* amorphous InGaZnO4 of low density (5.24 g/cm³), O atom (bonded to 1 In, 2 Ga and 1 Zn; 2.98 Å from the defect) at an O vacancy (charge +2; the missing O was bonded to 1 In and 2 Zn; nearest metals Zn at 2.2 Å, In at 2.4 Å, Zn at 3.0 Å, Ga at 3.1 Å and Ga at 3.2 Å): HSE06 on r²SCAN geometries (remark: such values missed their lab check; a learned potential made the glass) NQCC C_Q for ¹⁷O -2.52 MHz
* amorphous indium gallium zinc oxide with an atomic ratio of In:Ga:Zn = 2:1:1, O atom (bonded to 4 In; 3.92 Å from the defect) at an O vacancy holding one H (charge -1; as H on metal; the missing O was bonded to 3 In and 1 Zn; nearest metals In at 2.0 Å, In at 2.1 Å, Zn at 2.3 Å, In at 2.5 Å and Zn at 3.3 Å): HSE06 on r²SCAN geometries (remark: such values missed their lab check; a learned potential made the glass; it may ionize in a larger cell; metals trap two of the electrons, and in HSE06 such forms are almost never as stable as charge +1; includes a lasting rearrangement of the glass) NQCC C_Q for ¹⁷O 3.82 MHz
* amorphous indium gallium zinc oxide with an atomic ratio of In:Ga:Zn = 4:2:3, O atom (bonded to 1 In and 2 Ga at 1.83 to 2.26 Å), non-defective cell, melt-quench realization 3: HSE06 on r²SCAN geometries (remark: such values missed their lab check; a learned potential made the glass) NQCC C_Q for ¹⁷O 5.83 MHz
* amorphous indium gallium zinc oxide with an atomic ratio of In:Ga:Zn = 10:1:1, O atom (bonded to 4 In at 2.14 to 2.40 Å), non-defective cell, melt-quench realization 2: LAK on r²SCAN geometries (remark: such values missed their lab check; a learned potential made the glass) NQCC C_Q for ¹⁷O 3.38 MHz
* amorphous indium gallium zinc oxide with an atomic ratio of In:Ga:Zn = 5:1:6, O atom (bonded to 1 Ga and 3 Zn; 2.75 Å from the defect) at an O vacancy holding one H (charge +1; as H on metal; the missing O was bonded to 1 In, 1 Ga and 1 Zn; nearest metals Ga at 1.8 Å, In at 2.0 Å, Zn at 2.8 Å, In at 3.4 Å and Zn at 3.7 Å): HSE06 on r²SCAN geometries (remark: such values missed their lab check; a learned potential made the glass) NQCC C_Q for ¹⁷O 4.30 MHz